AlGaPAs (I-4m2)
functional: vdW-DF3-opt2
cell volume per atom: 17.9 Å^3/atom

YRh2Sn (P63/mmc)
functional: PET-OMAD-S (machine-learned potential)
elastic tensor component C44: 42.26 GPa
Poisson's ratio (Hill): 0.342
aggregate compressional wave velocity VP: 4.537 km s⁻¹
S-wave velocity of the polycrystalline material: 2.224 km s⁻¹
θD from the mean sound velocity: 279.4 K

RhCoCuAl3(010) slab (Amm2), 6.2 Å slab
functional: DFT-PBEsol
calculated band gap: 0.00 eV

InAlSe3 (Cc)
functional: DFT (r2SCAN)
remark: doubtful
orientationally averaged effective hole mass (harmonic average): 0.512 m_0

CaF2 (Pnma), gallium replacing calcium (Ga_{Ca}), on 1 of 8 sublattice sites
functional: r²SCAN-L
net spin magnetic moment per cell: 1 Bohr magnetons
largest atomic spin magnetic moment: 0.491 Bohr magnetons

RuSnSe, slab cut parallel to the (010) plane, thickness: approx. 9 Å, indexing: ordered cell
functional: DFT (LDA)
work function φ: 4.53 eV

Sr2MgZn (R3m)
functional: SevenNet-0 (machine-learned potential)
cell volume per atom: 38.7 Å^3/atom

Nb8Ge(100) slab (Fmmm), 9.2 Å slab
functional: DFT (r2SCAN)
work function φ: 4.33 eV